According to RPBE//rev-vdW-DF2, the surface reaction MoBr4_ads + Si_ads → MoBr3_ads + SiBr_ads on Si-terminated tetragonal MoSi2(112) (remark: this method puts whole depositions too far uphill; the surface itself rearranges) has a ΔE_rxn (species adsorbed separately) of -1.60 eV. According to r²SCAN+rVV10//rev-vdW-DF2, the reaction SiHF* → SiH* + F* on Mo(110) (remark: not checked against measurements) has a ΔE_rxn (species adsorbed separately) of 0.07 eV. At the optB88-vdW//rev-vdW-DF2 level, the dissociation of adsorbed C2H5 into adsorbed C2H4 and H on Ru(10-11) (remark: not checked against measurements) shows a ΔE_rxn (species adsorbed separately) of -0.41 eV. At the RPBE//rev-vdW-DF2 level, the reaction Rh(CH2CHCH2)(CH2CCH2)* → Rh(CH2CHCH2)* + CH2CCH2* on Si-terminated MnP-type RhSi(011) (axes b < a < c) (remark: this method puts whole depositions too far uphill) shows a ΔE_rxn (species adsorbed separately) of -0.11 eV. At the HSE06-D3(BJ)//r²SCAN+rVV10 level, the reaction O-H* + Ru(chd)(CO)3 → O-Ru(CO)3(chd·H)* (Ru(chd)(CO)3 = tricarbonyl(1,3-cyclohexadiene)ruthenium) on OH-terminated amorphous SiO2 (4.1 OH nm⁻²) (simulation cell cross-section 1.45 nm²) (remark: not checked against measurements; one patch of a glass that a learned potential made; the slab has a lower form) shows a reaction energy with the products still adsorbed, referenced to the separated reactants of -0.61 eV. According to rev-vdW-DF2, *N(CH3)3 → *CH3N(CH2)CH3 + *H on RuAl(100) (Al-terminated) (remark: not checked against measurements) has a ΔE_rxn (species adsorbed separately) of -0.06 eV. At the r²SCAN+rVV10//rev-vdW-DF2 level, the reaction CoCp2* → Co(cyclo[CCHCHCHCH])(Cp)* + H* on Co/Si-terminated CoSi(100) (remark: this method puts whole depositions too far uphill; the energy of spin polarization is rev-vdW-DF2's; the slab's lower magnetic state isn't used) shows a ΔE_rxn (species adsorbed separately) of -1.45 eV. At the RPBE//rev-vdW-DF2 level, MoO(NH3)Cl4* → MoO(NH3)Cl3* + Cl* on the Mo/N-terminated β-Mo2N(001) surface (remark: this method puts whole depositions too far uphill) shows a ΔE_rxn (species adsorbed separately) of -2.26 eV. At the RPBE//rev-vdW-DF2 level, bond scission in Ta(CH3O)(NH)* to give Ta(CH3O)* and NH* on the N-terminated ε-TaN(10-11) slab (remark: this method puts whole depositions too far uphill) shows a ΔE_rxn (species adsorbed separately) of 0.28 eV. According to rev-vdW-DF2//r²SCAN+rVV10, the etch step (*Si)GeBr3 → *SiBr + GeBr2(g) (GeBr2 leaving) on Si(111), with one H on each top Si atom (1.15 nm² cell) (remark: not checked against measurements) has a ΔEr for forming the adsorbed products, before they desorb of 0.17 eV. According to r²SCAN+rVV10, the reaction C6H17N2Si* + H2 → SiMe2(NMe2)2 + H* at a full inhibitor layer of bis(dimethylamino)dimethylsilane (bound by SiMe2(NMe2)2 → SiC6H17N2* + ½ H2; 0.7 per nm²) on clean Co(0001) (simulation cell cross-section 1.47 nm²) (remark: this method missed its lab check on layers' densities and losses) has a reaction energy with the products still adsorbed, referenced to the separated reactants of -0.99 eV, a reaction energy to the fully separated products, referenced to the separated reactants of 0.54 eV and a reaction energy for desorption of the gaseous product of 1.53 eV. At the RPBE//rev-vdW-DF2 level, the step MoI2* + H* → MoI* + HI* on Mo3Si(110) with Si termination (remark: this method puts whole depositions too far uphill) shows a ΔE_rxn (species adsorbed separately) of 1.11 eV. At the rev-vdW-DF2 level, acac ligand fragmentation (acac* → CH3C(O)CHC(CH2)O* + H*) on Rh(211) (acac: acetylacetonate) (remark: not checked against measurements) shows a ΔE_rxn (species adsorbed separately) of -0.22 eV. At the optB88-vdW//rev-vdW-DF2 level, the surface reaction Al(C2H5)I_ads → AlI_ads + C2H5_ads on Al3Ta(110), Al termination (remark: this method puts whole depositions too far uphill; the surface itself rearranges) shows a ΔE_rxn (species adsorbed separately) of 0.52 eV. At the optB88-vdW//rev-vdW-DF2 level, Cl loss from SiBrCl* to give SiBr* and Cl* on the Si-terminated (210) facet of HfSi (axis convention b < c < a) (remark: not checked against measurements) shows a ΔE_rxn (species adsorbed separately) of -0.33 eV. According to optB88-vdW//r²SCAN+rVV10, the reaction [C5H7O2]* + Ru(C6H6)(chd) → [C5H7O2]Ru(C6H6)* + chd (Ru(C6H6)(chd) = (benzene)(1,3-cyclohexadiene)ruthenium) at a full inhibitor layer of acetylacetone (enol) (bound by Hacac + NH2* → C5H7O2* + NH3; 3.4 per nm²) on non-crystalline Si3N4 with 4.3 surface NH2 and 4.3 surface NH per square nanometer (simulation cell cross-section 1.16 nm²) (remark: not checked against measurements; its edge-sharing tetrahedra may be unusually reactive; one patch of a glass that a learned potential made; the slab has a lower form) has a reaction energy to the fully separated products, referenced to the separated reactants of 2.51 eV. According to rev-vdW-DF2, the reaction SiH3CH2CHCH2* → CH2CHCH2* + SiH3* on Ni-terminated δ-Ni2Si(100) (axes b < a < c) (remark: not checked against measurements) has a ΔE_rxn (species adsorbed separately) of -0.18 eV. According to HSE06-D3(BJ)//r²SCAN+rVV10, the reaction CH3* + H* → CH4(g) (recombinative desorption) at two neighbouring top atoms (Sc-CH3 and Ga-H) on otherwise H-terminated GaN(0001) (H coverage of 3/4 monolayer, surface supercell of 1.05 nm²) (remark: not checked against measurements) has an energy of reaction to the separated products of 1.03 eV. According to optB88-vdW//rev-vdW-DF2, the reaction of adsorbed Al(CH3)2BrCl with adsorbed TiBr3 to give adsorbed Ti(CH3)Br3 and adsorbed Al(CH3)BrCl on Al-terminated γ-TiAl(110) (remark: this method puts whole depositions too far uphill) has a ΔE_rxn (species adsorbed separately) of -0.42 eV. According to PBE0-D3(BJ) on r²SCAN+rVV10 geometries, the reaction Si-CH3 + HCl → Si-Cl + CH4 of one molecule with one Si-CH3 bond in hydrogenated a-SiC containing 42 atom % H (Si40C44H60 supercell) (at one 1.89 Å bond picked as typical, with the attacked Si bonded to 3 C and 1 Si, and the leaving C to 3 H and 1 Si at angles of 107°, 107° and 119° to the bond) (remark: the same calculation in r2SCAN+rVV10 missed its lab check on reaction energies; the glass is a bond-switching model) has an E(reacted glass) + E(gas-phase by-product) − E(pristine glass) − E(gas-phase reactant) of -1.25 eV. At the r²SCAN+rVV10//rev-vdW-DF2 level, the reaction HCHO* → HCO* + H* on Ir(111) (remark: not checked against measurements) shows a ΔE_rxn (species adsorbed separately) of -0.71 eV. According to rev-vdW-DF2, *AlClI2 → *AlClI + *I on Al3Ti(110) (Al-terminated) (remark: this method puts whole depositions too far uphill) has a ΔE_rxn (species adsorbed separately) of 0.03 eV. According to rev-vdW-DF2//r²SCAN+rVV10, the reaction MoO2Cl2 → MoOCl2* + O* at a full inhibitor layer of ethanol (bound by EtOH → C2H5O* + H*; 5.1 per nm²) on bare C54 TiSi2(001) surface (simulation cell cross-section 1.57 nm²) (remark: not checked against measurements; the inhibitors move aside, over an unknown barrier; the slab has a lower form) has a reaction energy with the products still adsorbed, referenced to the separated reactants of -1.58 eV. According to optB88-vdW//rev-vdW-DF2, the surface reaction SiHCH3_ads → CH3_ads + SiH_ads on TaSi2(10-12), Si termination (remark: not checked against measurements; the surface itself rearranges) has a ΔE_rxn (species adsorbed separately) of 0.21 eV. At the HSE06-D3(BJ)//r²SCAN+rVV10 level, the reaction [C2H3O2]* + AlMe2(OiPr) → Me* + [C2H3O2]AlMe(OiPr)* (AlMe2(OiPr) = isopropoxodimethylaluminium) at a full inhibitor layer of acetic acid (bound by AcOH + OH* → C2H3O2* + H2O; 5.4 per nm²), less one molecule per cell, on amorphous Al2O3 with 7.2 OH per nm² (1.11 nm² cell) (remark: not checked against measurements; one patch of a glass that a learned potential made; the reference layer relaxed to a lower form; the slab has a lower form) shows a reaction energy with the products still adsorbed, referenced to the separated reactants of -0.37 eV. At the r²SCAN+rVV10 level, the reaction Si-O + H2 → Si-H + H-O of one molecule with one Si-O bond in organosilicate glass (SiCOH) with one methyl group to each Si (modelled as Si22C22O33H66) (lowest found in a search over such bonds) (remark: this method missed its lab check on reaction energies; the glass is a bond-switching model) shows a reaction energy relative to the gas-phase molecule and the pristine glass (negative = exothermic) of 0.81 eV. At the optB88-vdW//rev-vdW-DF2 level, the reaction Al(N(CH3)2)3* + Co(tmeda)Cl2* → Al(N(CH3)2)3Cl* + Co(tmeda)Cl* on Al/Co-terminated CoAl(110) (tmeda: tetramethylethylenediamine) (remark: this method puts whole depositions too far uphill) shows a ΔE_rxn (species adsorbed separately) of -0.37 eV. At the r²SCAN+rVV10 level, the reaction Ru(tmm)(CO)3 → Ru(tmm)(CO)2* + CO (Ru(tmm)(CO)3 = tricarbonyl(trimethylenemethane)ruthenium) at a full inhibitor layer of acetylacetone (enol) (bound by Hacac + OH* → C5H7O2* + H2O; 2.8 per nm²) on wurtzite CoO(0001) with 5.7 bridging OH per nm² (a model of cobalt's native oxide) (1.40 nm² cell) (remark: not checked against measurements) shows a reaction energy with the products still adsorbed, referenced to the separated reactants of 1.48 eV and a reaction energy to the fully separated products, referenced to the separated reactants of 1.62 eV. At the r²SCAN+rVV10 level, the reaction CH3* + H* → CH2* + H2(g) (elimination from an adsorbed fragment; the group's H leaves with the other site's H, and its C atom bonds to that site) at an atom of a step's edge and a top atom bonded to it (Si-CH3 and C-H) on otherwise hydrogen-covered (000-1) face of 4H-SiC with bilayer steps (periodic surface cell, 2.62 nm²) (remark: not checked against measurements) shows an energy of reaction to the separated products of 3.30 eV, a reaction energy, final state = products on the surface before desorption of 3.23 eV and an energy cost of desorbing the gaseous product from the surface of 0.06 eV. According to rev-vdW-DF2//r²SCAN+rVV10, the reaction SiMe3(NMe2) → SiC5H15N(H)* (in which the surface's O-H bond parts, with what it took from the surface in brackets; SiMe3(NMe2) = (dimethylamino)trimethylsilane) on hydroxylated rutile SnO2(110), with 4.7 terminal OH and 4.7 bridging OH per nm² (simulation cell cross-section 1.29 nm²) (remark: not checked against measurements; sensitive to the slab's thickness) has a reaction energy with the products still adsorbed, referenced to the separated reactants of -0.84 eV. According to rev-vdW-DF2, the SiH4 + Cl → SiH3 + HCl reaction with all species adsorbed on Cu(111) (remark: not checked against measurements) has a ΔE_rxn (species adsorbed separately) of 0.67 eV. At the optB88-vdW//rev-vdW-DF2 level, the dissociation of adsorbed Zn(C2H5) into adsorbed Zn and C2H5 on the W(110) surface (remark: this method puts whole depositions too far uphill) shows a ΔE_rxn (species adsorbed separately) of -0.55 eV.